DFT results

wurtzite GaN with B on 2.08% of the cation sites, stress-free, one quasi-random Ga47BN48 cell
functional: r²SCAN+rVV10
mean q_B(Ga): 1.67 e
mean q_B(B): 2.20 e
mean q_B(N): -1.68 e